Calculated properties

| Crystal | System | Method | Remark | Result |
|---|---|---|---|---|
| F at the Σ9 (114)[1$\bar{1}$0] symmetric tilt grain boundary in bcc Mo | interstitial, 1.19 solute atoms/nm² | PBEsol + Landauer transport | the same calculation in r2SCAN missed its lab check on pure metals' clean boundaries | change in specific resistance relative to the clean grain boundary 0.054 fΩ m²; ASR (area-specific resistance) 0.895 fΩ m²; 1 − T̄ (T̄ = mean electron transmission probability) 53.2 %; Landauer conductance per unit cross-sectional area 0.5942 ×10¹⁵ S/m² |
| fcc Rh Σ27 (1 $\bar{4}$ 1)/($\bar{1}$1 $\bar{4}$ 5) asymmetric grain boundary (θ = 35.4°) with interstitial C | stability rank 2 (of 129 sites, from the most stable down) by ML interatomic potential, 1.09 solute atoms per nm² of area | LAK + Landauer transport | the same calculation in r2SCAN missed its lab check on pure metals' clean boundaries | change in specific resistance relative to the clean grain boundary 0.009 fΩ m²; ASR (area-specific resistance) 0.441 fΩ m²; mean electron reflection probability for incidence from the (1 $\bar{4}$ 1) grain 51.4 %; mean electron reflection probability for incidence from the ($\bar{1}$1 $\bar{4}$ 5) grain 51.0 %; Landauer conductance per unit cross-sectional area 1.160 ×10¹⁵ S/m² |
| Ag at the Σ5 (210)[001] symmetric tilt grain boundary in fcc Ir | substitutional at Ir site, 1.21 solute atoms/nm² | PBEsol with spin–orbit coupling + Landauer transport | the same calculation in r2SCAN missed its lab check on pure metals' clean boundaries; may not be converged | change in specific resistance relative to the clean grain boundary 0.059 fΩ m²; ASR (area-specific resistance) 0.555 fΩ m²; 1 − T̄ (T̄ = mean electron transmission probability) 52.0 %; Landauer conductance per unit cross-sectional area 0.9377 ×10¹⁵ S/m² |
| Zn at the Σ = 9 (221)[1$\bar{1}$0] symmetric tilt grain boundary in fcc Cu | substitutional at Cu site, 1.3 solute atoms/nm² | PBEsol + Landauer transport | the same calculation in r2SCAN missed its lab check on pure metals' clean boundaries; may not be converged | change in specific resistance relative to the clean grain boundary -0.007 fΩ m²; ASR (area-specific resistance) 0.240 fΩ m²; 1 − T̄ (T̄ = mean electron transmission probability) 21.5 %; Landauer conductance per unit cross-sectional area 0.8953 ×10¹⁵ S/m² |
| Sc at the (10-11)[1-210] symmetric tilt grain boundary in hcp Ru | substituting for Ru, 1.52 solute atoms per nm² | r²SCAN + Landauer transport | this method missed its lab check on pure metals' clean boundaries; may not be converged | change in specific resistance relative to the clean grain boundary 0.153 fΩ m²; ASR (area-specific resistance) 0.437 fΩ m²; 1 − T̄ (T̄ = mean electron transmission probability) 41.5 %; Landauer conductance per unit cross-sectional area 0.9500 ×10¹⁵ S/m² |
| H interstitial at the (111) twin boundary of MnP-type NiSi | solute concentration per unit boundary area: 2.63 nm⁻² | LAK + Landauer transport | the same calculation in r2SCAN missed its lab check on pure metals' clean boundaries; may not be converged | change in specific resistance relative to the clean grain boundary 0.1 fΩ m²; ASR (area-specific resistance) 1.72 fΩ m²; 1 − T̄ (T̄ = mean electron transmission probability) 51.1 %; Landauer conductance per unit cross-sectional area 0.2968 ×10¹⁵ S/m² |
| Ni substituting for Al at the asymmetric 35.4° grain boundary (1 -4 1)/(-11 -4 5) (Σ27) in CsCl-type NiAl | lowest arrangement found, 3.83 antisite atoms per nm² | r²SCAN + Landauer transport | this method missed its lab check on pure metals' clean boundaries; includes any change in the boundary's own structure | change in specific resistance relative to the clean grain boundary 0.143 fΩ m² |
| Σ9 (221) symmetric tilt grain boundary about the [1$\bar{1}$0] axis in CsCl-type RuAl with S in place of Ru | solute concentration per unit boundary area: 3.75 nm⁻² | PBEsol + Landauer transport | the same calculation in r2SCAN missed its lab check on pure metals' clean boundaries; the solute changed the boundary's structure; may not be converged | change in specific resistance relative to the clean grain boundary 0.806 fΩ m²; ASR (area-specific resistance) 1.63 fΩ m²; 1 − T̄ (T̄ = mean electron transmission probability) 69.2 %; Landauer conductance per unit cross-sectional area 0.4255 ×10¹⁵ S/m² |
| Ta substituting for Co at the Σ11 (113)[1-10] symmetric tilt grain boundary in fluorite CoSi2 | 2.13 solute atoms per nm² | LAK + Landauer transport | the same calculation in r2SCAN missed its lab check on pure metals' clean boundaries; may not be converged | change in specific resistance relative to the clean grain boundary 0.56 fΩ m²; ASR (area-specific resistance) 2.63 fΩ m²; 1 − T̄ (T̄ = mean electron transmission probability) 67.6 %; Landauer conductance per unit cross-sectional area 0.2575 ×10¹⁵ S/m² |
| Si substituting for Ti at the (131) twin boundary in C54 TiSi$_2$ | 2.74 solute atoms per nm², with a the shortest axis and c the longest | PBEsol + Landauer transport | the same calculation in r2SCAN missed its lab check on pure metals' clean boundaries; may not be converged | change in specific resistance relative to the clean grain boundary -0.11 fΩ m²; ASR (area-specific resistance) 1.81 fΩ m²; 1 − T̄ (T̄ = mean electron transmission probability) 53.0 %; Landauer conductance per unit cross-sectional area 0.2930 ×10¹⁵ S/m² |